First-principles data

Formula	Symmetry	Theory	Result
La2CoPtO6	P21/c	r²SCAN+U	electron effective mass along [010] 2.1 m₀; electron effective mass at 22° from the a axis 2.4 m₀; effective electron mass at 22° to the ab-plane normal 3.4 m₀
monoclinic AcScGeO₅	C2/c	r2SCAN meta-GGA	CB effective mass m_e* at 19° from the a* direction 0.42 m₀; electron effective mass along [010] 0.43 m₀; m_e* at 19° from c 0.53 m₀
triclinic MgNb₄VO₁₂	P1	r²SCAN+U	m_e* at 10° from [011] 2.5 m₀; m_e* at 28° from the (010) plane normal 3.0 m₀; electron effective mass at 15° from the a axis 4.2 m₀
triclinic Ca₃GeSi₂O₉	P1̄	r2SCAN meta-GGA	m_e* at 25° from [11̄1̄] 0.51 m₀; m_e* perpendicular to that axis 0.53 m₀